[r2SCAN+rVV10] Mn2FeO5 in Cmcm: mean free path above which phonons carry half of the heat at 300 K (Boltzmann transport, r²SCAN) = 18.7 nm, 4-phonon to total scattering rate ratio for heat-carrying modes (phonon BTE, r2SCAN, 300 K) = 5.2 %
[r²SCAN] Ba2F2Fe2OS2 in I4/mmm, tetragonal: mean free path above which phonons carry half of the heat at 300 K (Boltzmann transport, r²SCAN) = 19.6 nm, 4-phonon to total scattering rate ratio for heat-carrying modes (phonon BTE, r2SCAN, 300 K) = 10.7 %
[r²SCAN] stannite Cu2GeHgTe4: mean free path above which phonons carry half of the heat at 300 K (Boltzmann transport, r²SCAN) = 86.9 nm, 4-phonon to total scattering rate ratio for heat-carrying modes (phonon BTE, r2SCAN, 300 K) = 21.0 %
[r²SCAN] ZrVO4 in P2/c: mean free path above which phonons carry half of the heat at 300 K (Boltzmann transport, r²SCAN) = 25.6 nm, 4-phonon to total scattering rate ratio for heat-carrying modes (phonon BTE, r2SCAN, 300 K) = 3.7 %
[r2SCAN+rVV10] defect chalcopyrite CoGa2S4: mean free path above which phonons carry half of the heat at 300 K (Boltzmann transport, r²SCAN) = 134.7 nm, 4-phonon to total scattering rate ratio for heat-carrying modes (phonon BTE, r2SCAN, 300 K) = 6.1 %
[r2SCAN+rVV10] AgGe3Te4 in Pm, monoclinic: mean free path above which phonons carry half of the heat at 300 K (Boltzmann transport, r²SCAN) = 3.5 nm, 4-phonon to total scattering rate ratio for heat-carrying modes (phonon BTE, r2SCAN, 300 K) = 18.7 %
[r²SCAN] barium gallium oxide BaGa12O19 in P63mc, hexagonal: mean free path above which phonons carry half of the heat at 300 K (Boltzmann transport, r²SCAN) = 19.7 nm, 4-phonon to total scattering rate ratio for heat-carrying modes (phonon BTE, r2SCAN, 300 K) = 5.3 %
[r2SCAN+rVV10] aluminum sulfide AlS in R3m, rhombohedral: mean free path above which phonons carry half of the heat at 300 K (Boltzmann transport, r²SCAN) = 115.8 nm, 4-phonon to total scattering rate ratio for heat-carrying modes (phonon BTE, r2SCAN, 300 K) = 11.1 %
[r2SCAN+rVV10] cadmium manganese gallium sulfide CdMnGa4S8 in P-4, tetragonal: mean free path above which phonons carry half of the heat at 300 K (Boltzmann transport, r²SCAN) = 142.7 nm, 4-phonon to total scattering rate ratio for heat-carrying modes (phonon BTE, r2SCAN, 300 K) = 10.0 %
[r²SCAN] gadolinium gallium oxide Gd3GaO6 in Cmc21, orthorhombic: mean free path above which phonons carry half of the heat at 300 K (Boltzmann transport, r²SCAN) = 65.3 nm, 4-phonon to total scattering rate ratio for heat-carrying modes (phonon BTE, r2SCAN, 300 K) = 6.0 %
[r²SCAN] Mn3Se6Si2 in P-31c, trigonal: mean free path above which phonons carry half of the heat at 300 K (Boltzmann transport, r²SCAN) = 21.1 nm, 4-phonon to total scattering rate ratio for heat-carrying modes (phonon BTE, r2SCAN, 300 K) = 7.4 %
[r²SCAN] NbO8Se2Y in P21/c, monoclinic: mean free path above which phonons carry half of the heat at 300 K (Boltzmann transport, r²SCAN) = 5.5 nm, direction-averaged phonon thermal conductivity of the isotopically pure crystal at 300 K from the Boltzmann transport equation with r2SCAN = 0.91 W/m-K, 4-phonon to total scattering rate ratio for heat-carrying modes (phonon BTE, r2SCAN, 300 K) = 33.7 %, lattice thermal conductivity along the most conductive direction at 300 K (BTE, r2SCAN) = 1.18 W/m-K